First-principles data

* diamond cubic Si (space group Fd-3m), nearest-neighbor As(Si)–Pt(Si) pair, charge -1, spin 1, about C3v symmetry, nucleus: Si with 1 Pt at 2.31 Å and 3 Si at 2.33 to 2.36 Å, 2.31 Å from the atom with the most spin, mean of 3 alike: PBEsol on HSE06 geometries (remark: the ground state is unsure; sensitive to the k-mesh; rough, as it's sensitive to the k-mesh; the isotropic part lacks core polarization) isotropic part of the ²⁹Si hyperfine tensor -20.6 MHz, ²⁹Si anisotropic HFCC A_aniso (A∥ = A_iso + 2A_aniso) -6.36 MHz
* zincblende Si0.5Ge0.5, nearest-neighbor P(Ge)–v(Si) pair, an ordered alloy, charge -1, spin 1, about C3v symmetry, nucleus: Si with 4 Ge at 2.40 Å, 6.17 Å from the atom with the most spin, mean of 3 alike: r2SCAN on HSE06 geometries (remark: the ground state is unsure; the isotropic part lacks core polarization) isotropic part of the ²⁹Si hyperfine tensor -5.21 MHz, ²⁹Si anisotropic HFCC A_aniso (A∥ = A_iso + 2A_aniso) -0.67 MHz
* zincblende SiC, point defect v(C), 3C polytype, charge +1, spin 1/2, about Cs symmetry, nucleus: Si with 4 C at 1.87 to 1.88 Å, 4.5 Å from the atom with the most spin, mean of 4 alike: PBEsol on HSE06 geometries (remark: not a gapped ground state in this method; the isotropic part lacks core polarization) isotropic part of the ²⁹Si hyperfine tensor -4.00 MHz, ²⁹Si anisotropic HFCC A_aniso (A∥ = A_iso + 2A_aniso) -0.39 MHz
* β-Si3N4, point defect Si(N), charge 0, spin 1/2, on the N site with 3 Si at a mean 1.73 Å, about C3h symmetry, nucleus: Si with 3 N at 1.72 to 1.73 Å and 1 Si at 2.12 Å, 2.12 Å from the atom with the most spin, mean of 3 alike: DD-PBE0 on HSE06 geometries (remark: this charge is never the stable one; the isotropic part lacks core polarization) isotropic part of the ²⁹Si hyperfine tensor 35.5 MHz, ²⁹Si anisotropic HFCC A_aniso (A∥ = A_iso + 2A_aniso) 2.08 MHz